RPA@r2SCAN predicts that NbHfC (P3m1) has an enthalpy of formation of -0.62 eV/atom.
PBEsol+D3(BJ) gives sodium lithium oxide (NaLi₃O₂) (No. 224) an enthalpy of formation of -1.74 eV/atom.
r2SCAN+D3(BJ)-ATM+SOC gives GaInAg₂SSe₃ (No. 1) an enthalpy of formation of -0.55 eV/atom.
r2SCAN gives TiAg₃LiSeS₃ (No. 160) an enthalpy of formation of -0.79 eV/atom.
PBEsol gives strontium copper indium germanide (SrCuIn₂Ge) (No. 107) an enthalpy of formation of -0.37 eV/atom.
optB86b-vdW gives Ni₄Cs₂Se₃S (No. 38) (remark: doubtful: it includes the strain energy of another functional's geometry) an enthalpy of formation of -0.60 eV/atom.
r2SCAN+D3(BJ) gives Hf2SSeTe2 (Pm) an enthalpy of formation of -1.34 eV/atom.
r2SCAN+D3(BJ) predicts that yttrium aluminum selenide (YAlSe₃) (No. 156) has an enthalpy of formation of -1.54 eV/atom.
rev-vdW-DF2 gives the W-Mo-Ir-Ru compound WMoIrRu (No. 47) (remark: doubtful: it includes the strain energy of another functional's geometry) an enthalpy of formation of -0.14 eV/atom.
r2SCAN predicts that MgPd2Cu (P4/mmm) has an enthalpy of formation of -0.48 eV/atom.
r2SCAN gives the W-Cu compound WCu₄ (No. 87) an enthalpy of formation of 0.40 eV/atom.
WC predicts that CdAg2TiS4 (I-4) (remark: doubtful: it includes the strain energy of another functional's geometry) has an enthalpy of formation of -0.67 eV/atom.
optPBE-vdW gives tetradymite-type Sb₂SeTe₂ an enthalpy of formation of -0.20 eV/atom.
LDA gives the Mg-Fe-Ga compound MgFeGa (No. 107) (remark: not the ground state) an enthalpy of formation of -0.02 eV/atom.
OFR2 gives LaPdZn2Al (Imm2) (remark: doubtful: it includes the strain energy of another functional's geometry) an enthalpy of formation of -0.57 eV/atom.
MACE-MPA-0 (machine-learned potential) gives VCu2 (Immm) an enthalpy of formation of 0.14 eV/atom.